HfFeGe (space group I4/mmm), (001) surface, 13.1 Å film by DFT (PBEsol) => density of states within about 0.2 eV of the Fermi level 0.723 states/eV per atom, spin polarisation near the Fermi level -29.07 %, largest spin moment on one atom 0.656 μB
Y2Ni2AlGa3 (space group Cm) by MACE-MPA-0 (machine-learned potential) => transverse speed of sound in a polycrystal 2.676 km/s, elastic Debye temperature 341.4 K
thallium chloride TlCl (space group Fm-3m), (001) surface plane, 12.7 Å film by HSE06 hybrid DFT => electron affinity 2.2 eV
NiV2O6 (space group Amm2) by r²SCAN+rVV10 => magnetic moment 0.2 μB/atom
hafnium nickel phosphide HfNiP (space group P63/mmc) by HSEsol => computed band gap 0.0 eV
Y2ZrCo2 intermetallic (space group Immm), (100) surface plane, 5.6 Å film by PET-OMat-S (machine-learned potential) => surface energy 1.4 J/m2
tin oxide SnO2 (space group P63/mmc) by r2SCAN meta-GGA => electron effective mass 0.28 m_e [measured: SnO2 (P42/mnm): electron mass = 0.3 m_e (density-of-states)]
nickel zinc oxide Ni4ZnO5, (001) surface slab, about 7 Å thick ({110} on the underlying cubic axes), with Fe for the outermost Ni by PBEsol+U => ionization potential 4.6 eV
potassium thallium chloride K2TlCl3 (space group Immm), (001) surface plane, 6.7 Å film by HSE06 hybrid DFT => computed smallest direct gap 4.601 eV
AuCu6Sn5 intermetallic (space group P-6m2), Pt(Cu) defect (site 1 of 3), 1 in 18 by optB88-vdW (remark: doubtful: it includes the strain energy of another functional's geometry) => substitution energy -1.2 eV
Sr3Pt4Al4 (space group I-42m), Zn substituting for Al, 1 in 12 by HSE06 hybrid DFT => substitution energy 0.8 eV
Ag8In2Sn intermetallic (space group C2/m) by DFT (PBEsol) => volume 18 Å³/atom
Zr4AsSe2S3 (space group C2/m) by DFT (PBEsol) => volume 21 Å³/atom
aluminum niobium oxide AlNbO4 (space group F-43m), V(Al) (q = 0) defect, 24-atom cell by SCAN => net spin moment of the cell 3 μB, largest spin moment on one atom 0.401 μB
ordered In0.2Ga0.8As(100) (space group I-4m2), 8.1 Å film by HSE06 hybrid DFT => ionization potential 5.3 eV
tantalum molybdenum boride TaMo2B2 (space group P4/mbm), (100) surface plane, 6.1 Å film by v2-sregTM => density of states within about 0.2 eV of the Fermi level 0.736 states/eV per atom